Computed values

Task: estimate the r²SCAN+rVV10 result for Pb/Cu(110) (single adatom).
Answer: adatom–surface-atom exchange energy 0.354 eV